Simulation summary

| Crystal | Space group | Case | Functional | Remark | Result |
|---|---|---|---|---|---|
| ZnInAsSe | R3m | (0001) in-plane biaxial strain of +4.5% | hybrid DFT (HSE06) | - | average volume per atom 27.7 Å³ per atom |
| Au2CuSn4 | C2/m | (010) in-plane biaxial strain of +3% | DFT (PBEsol) | doubtful | E_strain 10.54 meV atom⁻¹ |
| TiFe2Zn | P4/mmm | - | DFT (r2SCAN) | doubtful | D_calc 7.092 g/cc; mean NN distance 2.572 Å; length of lattice vector a 3.112 Å; lattice parameter c 5.438 Å; ⟨dNN⟩ (Zn site, 14-fold coordination) 2.739 Å |
| Ge6SiC | P3m1 | -1.2% biaxial strain in the (0001) plane | DFT (r2SCAN) | - | density of states within about 0.2 eV of the Fermi energy 0.064 states/eV per atom; E_strain 3.878 meV atom⁻¹; average of the two in-plane principal stresses (tension taken as positive) -2.558 GPa |
| Fe3Ir2PdNi6 | Pmm2 | - | hybrid DFT (HSE06) | - | density of states within about 0.4 eV of the Fermi energy 0.294 states/eV per atom; spin polarization near EF -9.45 %; largest local spin magnetic moment μ_spin 3.596 μB |
| SrCuNiP2 | C2 | - | PET-OMat-S (machine-learned potential) | - | ΔEf -0.68 eV atom⁻¹ |
| Cs5AuO2Te | P4/mmm | - | revTPSS | doubtful | electron band mass 0.59 m0 |
| Cr3RuAl4 | P4/mmm | - | PET-OMat-S (machine-learned potential) | - | average volume per atom 13.9 Å³ per atom |
| ordered Ba0.5Sr0.5AuSi | P-6m2 | - | OFR2 | - | density of states within about 0.4 eV of the Fermi energy 0.585 states/eV per atom |
| Sb3Te4 | P63/m | - | r2SCAN+SOC | doubtful: it includes the strain energy of another functional's geometry | ΔEf 0.06 eV atom⁻¹ |
| PtSe5SF2 | P1 | - | GW (G0W0@r2SCAN) | - | theoretical smallest valence-to-conduction band gap at the same k-point 2.043 eV |
| Ru4Al5Ge | Cmmm | - | vdW-DF-C09 | - | density of states within about 0.2 eV of the Fermi energy 0.217 states/eV per atom |